Calculated properties

Within PET-OMat-S (machine-learned potential), ordered Ta<sub>0.6</sub>Nb<sub>0.4</sub>C (space group Immm) is found to have a ΔH<sub>f</sub> of -0.59 eV atom⁻¹.
Within PBE+D3, the (010) surface plane of Zn<sub>2</sub>Al<sub>3</sub> (space group Immm) (21.3 Å film) is found to have a work function φ of 3.92 eV.
Within LDA, a Cd dopant on an In site (site 1 of 3) in ordered In<sub>1.5</sub>Al<sub>0.5</sub>O<sub>3</sub> (space group R3) (1 in 12) is found to have a theoretical largest energy gap near the Fermi level of 1.735 eV and a theoretical occupied-unoccupied gap of 0.000 eV.
Within r²SCAN, the neutral O vacancy (4-fold site) in ordered Sn<sub>0.5</sub>Si<sub>0.5</sub>O<sub>2</sub> (space group Cmmm) (24-atom cell) (remark: doubtful: a label or description may not fit the structure that was computed) is found to have an average outward movement of the atoms coordinating the defect site of -0.208 angstrom and a maximum change in position of a host atom of 0.815 angstrom.
The (11-20) surface plane of copper indium oxide (space group R3m) (5.2 Å film) was studied in GGA-PBE, where its surface energy γ equals 0.64 J/m².
Within LDA, the (100) surface plane of NbNiAl<sub>2</sub> (space group I-4m2) (3.8 Å film) is found to have a work function φ of 3.80 eV.
Within optB88-vdW, the neutral Se vacancy (next to 3 Ta) in TaSnSe<sub>4</sub> (space group P-3m1) (24-atom cell, from the pure elements) (remark: doubtful: it includes the strain energy of another functional's geometry) is found to have an E<sub>f</sub> of 2.54 eV.
Within r²SCAN, a C dopant on a N site (site 2 of 3) in ordered Hf<sub>0.2</sub>Ti<sub>0.8</sub>N (space group R-3m) (1 in 20) is found to have a density of states within about 0.4 eV of the Fermi energy of 0.378 states/eV per atom.